Simulation summary

rSCAN run on rhombohedral NbKO₃ in R3m, no. 160 (remark: doubtful) finished: hole mass (harmonic mean over directions) = 1.692 m_e
LDA run on MnP-type NiSi in Pnma, -3% biaxial strain in the (010) plane, other dimensions held finished: energy relative to the unstrained cell = 28.06 meV/atom, mean in-plane stress, positive in tension = -14.02 GPa